With HSE06 ΔSCF on r2SCAN+rVV10 geometries, we obtain for a surface Mg atom (bonded to 5 O, and to F of the adsorbate; level with the adsorbate-free surface's top heavy atom) beside reacted F2 (split into 2 × F (on Mg)) on pristine MgO (100) facet (coverage 0.71 per nm²) (remark: its lab check passed, but had no case like this; its calibration, in a metal, may not carry over; other products may be lower) a core-level Mg 2p3/2 binding energy (from the vacuum level of the adsorbate-free surface, calibrated to one measured line) of 54.28 eV.